short-circuited metal-insulator-metal stack (metal: Mo(110), insulator: wurtzite Al0.67Sc0.33N(0001)), 8 cation planes thick, ordered alloy with zigzag chains of the rarer cation, bcc Mo strained to fit the film, abrupt single-domain model, with 2/3 N added for each outermost cation at its top interface, polarized toward the top interface by PBEsol on r²SCAN+rVV10 geometries (remark: the same calculation in HSE06 missed its lab check) → EC − EF at the interface that the polarisation points away from 0.83 eV, electron barrier height for polarization directed toward the interface 1.36 eV, depth of the valence-band maximum below the electrode Fermi level (P away from the interface) 2.04 eV, Φp (P pointing toward the interface) 1.52 eV
InGaZnO4 in the amorphous phase, In atom (neighbours O at 2.06, 2.07, 2.12, 2.17, 2.34 and 2.55 Å; nearest metal Ga at 2.89 Å; 3.3 Å from the defect) at interstitial H (charge 0; as H on metal; nearest metals Zn at 1.8 Å, Zn at 2.3 Å, In at 3.2 Å, Ga at 3.2 Å and In at 3.3 Å) by HSE06 on r²SCAN geometries (remark: a learned potential made the glass; the structure isn't a minimum in HSE06; this form is never the stable one in HSE06) → s-orbital spin population in the atom's PAW sphere -0.001 electrons, p-orbital spin population in the atom's PAW sphere -0.001 electrons, on-site d spin population (PAW sphere) 0.000 electrons